Computed values

* adsorbed ZnCl on Ru(0001): RPBE//rev-vdW-DF2 (remark: the same calculation in rev-vdW-DF2 missed its lab check; some starts fell apart, so it may be short-lived) formation energy (against Zn(s), HCl(g) and H2(g)) -1.52 eV